Calculated properties

HISS predicts that SrO₂(100) surface (Immm) (10.5 Å thick layer) has a calculated energy band gap of 4.05 eV.